Calculated properties

Compound & Space group & Theory & Result \\
\hline
CaAc2TcO6 & P21/c & DFT (r2SCAN) & dNN(Tc–O) 2.03 Å; dNN(Ca–O) 2.28 Å; dNN(Ac–O) 2.50 Å \\
CsK2MgBr5 & Immm & r2SCAN+rVV10 & dNN(Mg–Br) 2.59 Å; dNN(K–Br) 3.18 Å; dNN(Cs–Br) 3.82 Å \\
Mg4SnGe & R-3m & DFT (r2SCAN) & dNN(Mg–Ge) 2.76 Å; dNN(Mg–Sn) 2.87 Å \\
Bi2Cu3O8 & P2_1/c & DFT (r2SCAN) & dNN(Cu–O) 1.82 Å; dNN(Bi–O) 2.19 Å \\
Tl2CoCl4 & P21/m & r2SCAN+U+rVV10 & dNN(Co–Cl) 2.25 Å; dNN(Tl–Cl) 3.12 Å \\
MgVRh & P4/nmm & DFT (r2SCAN) & dNN(V–Rh) 2.54 Å; dNN(Mg–Rh) 2.75 Å \\
SnGeSe2 & Pmc2_1 & r2SCAN+rVV10 & dNN(Ge–Se) 2.53 Å; dNN(Sn–Se) 2.75 Å \\
V3Te2Se2 & C2/m & DFT (r2SCAN) & dNN(V–Se) 2.50 Å; dNN(V–Te) 2.78 Å \\